Calculations on W5Co3Pt2 (P4/mmm) with MACE-MPA-0 (machine-learned potential) yield a shear modulus (Hill average) of 133.8 GPa, a Young's modulus (Hill average) of 351.3 GPa, an elastic constant C11 of 516.6 GPa, an elastic constant C12 of 193.1 GPa, an elastic constant C13 of 210.1 GPa and an elastic constant C33 of 552.4 GPa.
With SevenNet-0 (machine-learned potential), we obtain for Zr2CTl MAX phase (with the lattice vectors of Zr2CSn) a shear modulus (Hill average) of 44.44 GPa, a Young's modulus (Hill average) of 119.3 GPa, an elastic constant C11 of 182.5 GPa, an elastic constant C12 of 88.02 GPa, an elastic constant C13 of 104.8 GPa and an elastic constant C33 of 176.3 GPa.